DFT-LDA predicts that the neutral point defect V_Zr (next to 1 La and 11 Zr) in LaZr8 [I4/mmm, no. 139] (27 atoms per supercell) has a DOS near EF (about ±0.4 eV) of 1.374 states/eV per atom. GGA-PBEsol gives the point defect Co_Fe in B2 iron monosilicide (1/16 substitution) a DOS near EF (about ±0.4 eV) of 0.490 states/eV per atom, a near-EF spin polarization of 13.39 %, a cell spin magnetic moment of 1.242 μB and a largest local magnetic moment (spin contribution) of 0.430 μB. HISS predicts that the neutral point defect V_N (site 6 of 8) in Mo4N8RuTi3 [Cm, no. 8] (32 atoms per supercell) has a DOS near EF (about ±0.4 eV) of 0.214 states/eV per atom. mBEEF gives the neutral point defect Ga_Ir (5-fold site) in GaIr3Si4Y2 [P-4m2, no. 115] (30 atoms per supercell) (remark: doubtful: the average over energy may be far from the value at the Fermi level itself, and can even change the other way) a DOS near EF (about ±0.4 eV) of 0.390 states/eV per atom. rSCAN gives the neutral point defect V_Cu in CuSb3Zr2 [P-4m2, no. 115] (24 atoms per supercell) a DOS near EF (about ±0.4 eV) of 0.506 states/eV per atom. DFT-LDA gives AsN5TaZr5 [P1, no. 1] (middle dopant pair) a DOS near EF (about ±0.4 eV) of 0.341 states/eV per atom. GGA-PBEsol predicts that the point defect Mo_Nb (12-fold site) in Be2Nb3 [P4/mbm, no. 127] (1/18 substitution) has a DOS near EF (about ±0.4 eV) of 0.844 states/eV per atom. r²SCAN predicts that a neutral C interstitial in Ti8C4O3 [C2/m] (30-atom cell) has a DOS near EF (about ±0.4 eV) of 0.356 states/eV per atom. HSE predicts that the neutral point defect Ni_Pt in In3La3NiPt2 [P31m, no. 157] (27 atoms per supercell) has a DOS near EF (about ±0.4 eV) of 0.552 states/eV per atom. GFN1-xTB (tight binding) predicts that the neutral point defect V_Si (site 1 of 5) in CGe5Si5Sn [Pmm2, no. 25] (48 atoms per supercell) has a DOS near EF (about ±0.4 eV) of 0.249 states/eV per atom. HSE12s gives the neutral point defect V_Ni (site 3 of 5) in GeNi5PtSi5 [Pm, no. 6] (24 atoms per supercell) a DOS near EF (about ±0.4 eV) of 0.223 states/eV per atom. HSE gives the neutral point defect H_i in GeRhY [Pnma, no. 62] (24 atoms per supercell) a DOS near EF (about ±0.4 eV) of 0.353 states/eV per atom. SG4 predicts that La5CuBi3 [P63/mcm] has a DOS near EF (about ±0.4 eV) of 1.033 states/eV per atom. HSEsol predicts that Pt substituting for Pd in PdNi4AlP [P4/mmm] (1 in 4) has a DOS near EF (about ±0.4 eV) of 0.135 states/eV per atom. BLYP predicts that the point defect Co_Ni in Ni2Sc5Sn [Fmmm, no. 69] (1/8 substitution) has a DOS near EF (about ±0.4 eV) of 1.179 states/eV per atom. r²SCAN gives the neutral point defect v_V in vanadium monosulfide [P-6m2, no. 187] (36 atoms per supercell) a DOS near EF (about ±0.4 eV) of 0.657 states/eV per atom. TASK predicts that the point defect O_B in tetragonal dichromium boride (12.5% O-doped) has a DOS near EF (about ±0.4 eV) of 0.766 states/eV per atom. r2SCAN+SOC gives the point defect Cd_Ge in β-molybdenum digermanide (1/18 substitution) a DOS near EF (about ±0.4 eV) of 0.311 states/eV per atom. HSE gives Ca3PdAl3Ge2 [P31m] a DOS near EF (about ±0.4 eV) of 0.312 states/eV per atom. AM05 predicts that the neutral point defect V_Ta (site 4 of 5) in C6Hf2MoTa5 [P1, no. 1] (28 atoms per supercell) has a DOS near EF (about ±0.4 eV) of 0.340 states/eV per atom. r2SCAN+rVV10 predicts that the neutral point defect Pt_Fe in Fe2Ni3Pt3 [Pmmm, no. 47] (32 atoms per supercell) has a DOS near EF (about ±0.4 eV) of 0.656 states/eV per atom, a near-EF spin polarization of -54.18 %, a cell spin magnetic moment of 38.01 μB and a largest local magnetic moment (spin contribution) of 3.433 μB. SOGGA11 predicts that Mg6Sc5Zr3 [Amm2, no. 38] has a DOS near EF (about ±0.4 eV) of 0.913 states/eV per atom. HSE gives the point defect Al_Si (site 2 of 2) in Si4Ti5 [P4_12_12, no. 92] (1/16 substitution) a DOS near EF (about ±0.4 eV) of 0.459 states/eV per atom. GGA-PBEsol gives Cr5Ge2Mn3Si2W4 [Fmm2, no. 42] a DOS near EF (about ±0.4 eV) of 0.942 states/eV per atom, a near-EF spin polarization of -14.14 %, a largest local magnetic moment (spin contribution) of 0.668 μB and a formation energy referenced to the P4/mmm phases of W2Mn4GeSi and W2Cr4GeSi of 10.10 meV atom⁻¹.